crystal & case & functional & remark & result \\
\hline
Fm$\bar{3}$m Th(110) on top of P6$_3$mc CdSe(11$\bar{2}$0) & - & r2SCAN+rVV10 with HSE06 band edges & this method failed a lab check: a barrier's change between two metals on one substrate & electron barrier -0.27 eV; hole barrier 1.73 eV \\
P-6m2 NbN(10-10) on F-43m GaP(110) & - & r2SCAN+rVV10 with HSE06 band edges & this method failed a lab check: a barrier's change between two metals on one substrate & electron barrier 0.54 eV; hole barrier 1.67 eV \\
amorphous Zr$_{0.9}$Ba$_{0.1}$O$_{1.9}$ on a 4H-SiC substrate & - & r2SCAN with hybrid band edges & a learned potential made the glass; this method failed a lab check: barrier for electrons & electron barrier 0.45 eV \\
amorphous La$_{0.9}$Si$_{0.1}$O$_{1.55}$ on a 4H-SiC substrate & - & r2SCAN with hybrid band edges & a learned potential made the glass; this method failed a lab check: barrier for electrons & electron barrier 0.414 eV \\
Os(0001) deposited on TiO2-terminated SrTiO$_3$(001) & - & r2SCAN+rVV10 with HSE06 band edges & - & electron barrier 0.42 eV \\
amorphous Be$_{0.7}$La$_{0.3}$O$_{1.15}$ on a 4H-SiC substrate & - & r2SCAN with hybrid band edges & a learned potential made the glass; this method failed a lab check: barrier for electrons & electron barrier 1.418 eV \\
Fd-3m YRh2(111) on P63/mmc WS2(0001) & - & r2SCAN+rVV10 with HSE06 band edges & this method failed a lab check: a barrier's change between two metals on one substrate & electron barrier 0.48 eV; hole barrier 1.03 eV \\
Er3Si5 on GaP(110) & - & r2SCAN with HSE06 band edges & this method failed a lab check: a barrier's change between two contacts on one III–V crystal; this method failed a lab check: a barrier's change between two nitrides or other such compounds on Si or Ge; 4f levels left out & electron barrier 1.12 eV; hole barrier 1.12 eV \\
V$_3$Rh in contact with GaN(10$\bar{1}$0) & - & r2SCAN with HSE06 band edges & this method failed its lab check & electron barrier 0.64 eV; hole barrier 2.51 eV \\
YIn in contact with In$_2$AsP(001) & - & r2SCAN with HSE06 band edges & this method failed its lab check & electron barrier -0.44 eV; hole barrier 1.19 eV \\
Ru on InGaP2(110) & - & r2SCAN with HSE06 band edges & this method failed a lab check: a barrier's change between two contacts on one III–V crystal; this method failed a lab check: a barrier's change between two nitrides or other such compounds on Si or Ge & electron barrier 0.51 eV; hole barrier 1.23 eV \\
I4$_1$/amd Sn(101) on top of Cmce P(010) & - & r2SCAN+rVV10 with HSE06 band edges & this method failed a lab check: a barrier's change between two metals on one substrate & electron barrier 0.21 eV; hole barrier 0.18 eV \\
P6$_3$/mmc Ta$_2$GaC(0001) on top of P4$_2$/mnm CoF$_2$(101) & - & r2SCAN+rVV10 with HSE06 band edges & this method failed a lab check: a barrier's change between two metals on one substrate & electron barrier 3.06 eV; hole barrier 1.90 eV \\
NbSi2 on c-BN(001) & - & r2SCAN with HSE06 band edges & this method failed its lab check & electron barrier 3.14 eV; hole barrier 2.64 eV \\
P63/mmc Ru(0001) on R-3m CaCN2(01-12) & - & r2SCAN+rVV10 with HSE06 band edges & this method failed a lab check: a barrier's change between two metals on one substrate & electron barrier 2.28 eV; hole barrier 2.57 eV \\
LaPb3 on GaP(110) & - & r2SCAN with HSE06 band edges & this method failed its lab check & electron barrier 1.12 eV; hole barrier 1.11 eV \\
amorphous Al2O3 on monolayer MoTe2 & - & r2SCAN with hybrid band edges & a learned potential made the glass; this method failed its lab check & electron barrier 1.482 eV; hole barrier 4.395 eV \\
P4/mmm PdHg(110) on top of I$\bar{4}$2d CuGaSe$_2$(103) & - & r2SCAN+rVV10 with HSE06 band edges & this method failed a lab check: a barrier's change between two metals on one substrate & electron barrier 0.73 eV; hole barrier 0.63 eV \\
NbNi$_3$ in contact with AlGaAs$_2$(001) & - & r2SCAN with HSE06 band edges & this method failed its lab check & electron barrier 1.07 eV; hole barrier 0.67 eV \\
P4$_2$/mnm IrO$_2$(110) on top of P4/nmm LaOF(001) & - & r2SCAN+rVV10 with HSE06 band edges & this method failed a lab check: a barrier's change between two metals on one substrate & electron barrier 4.27 eV; hole barrier 2.12 eV \\
Er$_3$Si$_5$(11$\bar{2}$1)/Si(001) interface with Ga substituted for Si & incorporated dose: 1.69x10^14 at/cm2 & HSE06 & an idealized interface; the same calculation in r2SCAN failed its lab check & electron barrier 0.71 eV; hole barrier 0.44 eV \\
ScPd in contact with diamond(111) & - & r2SCAN with HSE06 band edges & this method failed its lab check & electron barrier 4.12 eV; hole barrier 1.18 eV \\
amorphous Si$_{0.7}$Zr$_{0.3}$O$_2$ on a single-layer WS$_2$ substrate & - & r2SCAN with hybrid band edges & a learned potential made the glass; this method failed its lab check & electron barrier 2.302 eV; hole barrier 3.799 eV \\
TaRh3 on Ge(110) & - & r2SCAN with HSE06 band edges & this method failed its lab check & electron barrier 0.57 eV; hole barrier 0.09 eV \\
W in contact with F-terminated diamond(110) & - & r2SCAN with HSE06 band edges & this method failed its lab check & electron barrier 1.40 eV; hole barrier 3.90 eV \\
TiNi$_2$Ga in contact with ZnO(10$\bar{1}$0) & - & r2SCAN with HSE06 band edges & this method failed its lab check & electron barrier -0.22 eV; hole barrier 2.72 eV \\
CuZn(110) on BaF2(111) (fluorite structure) & - & r2SCAN+rVV10 with HSE06 band edges & - & electron barrier 3.52 eV \\
Ti$_3$Pt$_5$ in contact with SiGe(100) & - & r2SCAN with HSE06 band edges & this method failed its lab check & electron barrier 0.65 eV; hole barrier 0.39 eV \\
Fm$\bar{3}$m LaH$_2$(110) on top of Pnma CaSc$_2$O$_4$(001) & - & r2SCAN+rVV10 with HSE06 band edges & this method failed a lab check: a barrier's change between two metals on one substrate & electron barrier 0.57 eV; hole barrier 4.62 eV \\
Hf$_2$Ga$_3$ in contact with α-Ga$_2$O$_3$(11$\bar{2}$0) & - & r2SCAN with HSE06 band edges & this method failed its lab check & electron barrier 0.43 eV; hole barrier 4.20 eV \\
NbPd3 on Si(001) & - & r2SCAN with HSE06 band edges & this method failed its lab check & electron barrier 0.48 eV; hole barrier 0.63 eV \\
HfSi$_2$ in contact with Si(110), with segregated P & - & r2SCAN with HSE06 band edges & this method failed its lab check & electron barrier 0.38 eV; hole barrier 0.74 eV \\